First-principles data

| Crystal | Case | Method | Remark | ΔE$_{B}$(O 1s, initial state) with respect to the pristine-film O average [eV] | ΔE$_{B}$(O 1s, initial state) with respect to the same site in the defect-free cell [eV] |
|---|---|---|---|---|---|
| a-InGaZnO$_{4}$ at a low density of 5.24 g/cm³ | O atom (bonded to 2 Ga and 1 Zn; 3.40 Å from the defect) at interstitial H (charge -1; as a hydroxyl; nearest metals Ga at 2.4 Å, Zn at 2.5 Å, Ga at 3.1 Å, Ga at 3.6 Å and Zn at 3.6 Å) | DFT (r2SCAN) | not checked against measurements; a learned potential made the glass; it may ionize in a larger cell; metals trap two of the electrons, and in HSE06 such forms are almost never as stable as charge +1; includes a lasting rearrangement of the glass; without the cell's charged background, about 0.2 eV higher per unit of positive charge; with the core hole its sign may differ | -0.03 | -0.22 |